Compound & Space group & Case & Method & Remark & Result \\
\hline
chalcopyrite ZnGeSb2 & - & +1.5% biaxial strain in the (001) plane & r²SCAN & - & strain-induced change in total energy 3.252 meV atom⁻¹; mean biaxial stress (tension positive) 1.175 GPa \\
cubic MoSnO4 & P213 & +3% biaxial strain in the (001) plane, other dimensions held & GGA-PBEsol & - & strain-induced change in total energy 3.467 meV atom⁻¹; mean biaxial stress (tension positive) 0.972 GPa \\
CdI2-type SiS2 & P-3m1 & +3% biaxial strain in the (0001) plane & rVV10 & - & strain-induced change in total energy 21.67 meV atom⁻¹; mean biaxial stress (tension positive) 5.868 GPa \\
orthorhombic Ta3Ru4Cu & Pmmm & +3% uniaxial strain along [001] & MACE-MPA-0 (machine-learned potential) & - & strain-induced change in total energy 9.820 meV atom⁻¹; uniaxial stress (tension positive) 6.792 GPa \\
2H-WTe2 & P63/mmc & +1% uniaxial strain along [0001] & rev-vdW-DF2 & - & strain-induced change in total energy 0.300 meV atom⁻¹; uniaxial stress (tension positive) 0.416 GPa \\
tetragonal YScIn2N4 & I-4m2 & +1.5% biaxial strain in the (001) plane & GGA-PBEsol & - & strain-induced change in total energy 4.574 meV atom⁻¹; mean biaxial stress (tension positive) 3.772 GPa \\
trigonal NbTi5C6 & P-3m1 & +3% uniaxial strain along [0001] & PET-MAD-S 1.6 (machine-learned potential) & - & strain-induced change in total energy 11.30 meV atom⁻¹; uniaxial stress (tension positive) 11.87 GPa \\
tetragonal TiPd7 & I4/mmm & +2.4% biaxial strain in the (100) plane, other dimensions held & PET-OMAD-S (machine-learned potential) & - & strain-induced change in total energy 19.77 meV atom⁻¹; mean biaxial stress (tension positive) 8.437 GPa \\
HfO2 & P42/nmc & +2.4% biaxial strain in the (100) plane & SCAN+rVV10 & - & strain-induced change in total energy 10.39 meV atom⁻¹; mean biaxial stress (tension positive) 6.210 GPa \\
trigonal Ge2As2Te5 & P-3m1 & -1.5% uniaxial strain along [11-20] & vdW-DF-cx & - & strain-induced change in total energy 1.425 meV atom⁻¹; uniaxial stress (tension positive) -1.131 GPa \\
rhombohedral BaB2GeO6 & R-3 & +0.75% uniaxial strain along [0001] & MACE-MPA-0 (machine-learned potential) & - & strain-induced change in total energy 0.145 meV atom⁻¹; uniaxial stress (tension positive) 0.515 GPa \\
monoclinic PbSnSSe & P2/m & -1.6% biaxial strain in the (010) plane & GGA-PBEsol & - & strain-induced change in total energy 4.650 meV atom⁻¹; mean biaxial stress (tension positive) -1.835 GPa \\
Zr3Co4Ge4 & Immm & -1.6% biaxial strain in the (001) plane & PET-OMat-S (machine-learned potential) & - & strain-induced change in total energy 8.343 meV atom⁻¹; mean biaxial stress (tension positive) -5.669 GPa \\
rutile tin dioxide & - & -0.8% uniaxial strain along [110] & rigid-ion Morse (force field) & - & strain-induced change in total energy 0.933 meV atom⁻¹; uniaxial stress (tension positive) -3.167 GPa \\
tetragonal Sr2PtH4 & I4/mmm & -1% biaxial strain in the (001) plane & r²SCAN & - & strain-induced change in total energy 0.916 meV atom⁻¹; mean biaxial stress (tension positive) -1.012 GPa \\
rhombohedral ordered MgSe0.5Te0.5 & R-3m & +1% uniaxial strain along [1-100], other dimensions held & SOGGA11 & - & strain-induced change in total energy 0.646 meV atom⁻¹; uniaxial stress (tension positive) 1.055 GPa \\
tetragonal ordered Mg0.5Zn0.5O & P-4m2 & -4.5% biaxial strain in the (001) plane, other dimensions held & GGA-PBEsol & - & strain-induced change in total energy 49.10 meV atom⁻¹; mean biaxial stress (tension positive) -15.29 GPa \\
wurtzite zinc telluride & P63mc & -0.75% uniaxial strain along [11-20] & GGA-PBEsol & - & strain-induced change in total energy 0.357 meV atom⁻¹; uniaxial stress (tension positive) -0.496 GPa \\
orthorhombic ordered InAs0.25Sb0.75 & Pmm2 & +2% biaxial strain in the (001) plane & vdW-DF2 & - & strain-induced change in total energy 3.684 meV atom⁻¹; mean biaxial stress (tension positive) 0.784 GPa \\
trigonal Mg2ZrN2 & P-3m1 & -1% uniaxial strain along [0001] & PET-OMat-S (machine-learned potential) & - & strain-induced change in total energy 0.687 meV atom⁻¹; uniaxial stress (tension positive) -1.596 GPa \\
SrMgSe2 & R-3m & +1.5% biaxial strain in the (0001) plane & r²SCAN & - & strain-induced change in total energy 3.464 meV atom⁻¹; mean biaxial stress (tension positive) 1.486 GPa \\
rhombohedral aluminum carbide & - & +2.25% shear strain between [1-100] and [0001] & r²SCAN & - & strain-induced change in total energy 2.114 meV atom⁻¹; τ_shear 2.637 GPa \\
3R-molybdenum disulfide & R3m & +2% uniaxial strain along [1-100] & GFN1-xTB (tight binding) & doubtful: it relaxed to a cell whose proportions differ from the given one's by over 8% & strain-induced change in total energy 2.875 meV atom⁻¹; uniaxial stress (tension positive) 2.555 GPa \\
InAl3N4 & Pm & +2% biaxial strain in the (010) plane, other dimensions held & PET-OMAD-S (machine-learned potential) & - & strain-induced change in total energy 11.73 meV atom⁻¹; mean biaxial stress (tension positive) 7.813 GPa \\